First-principles data

* α-cristobalite SiO2(101) with 4.9 single silanols per nm², band of the rock of CH3 bonded to C (mixed with the rock of CH2 bonded to C and O; the highest in wavenumber of 3 such; 3 modes per cell) at the reacting site after the step O-H* + Hf(OEt)4 → O-Hf(OEt)3* + EtOH, 1.6 nm² cell: PBEsol (remark: not checked against measurements; the product may have lower forms) IIR per cell (E ⊥ surface) 16 km/mol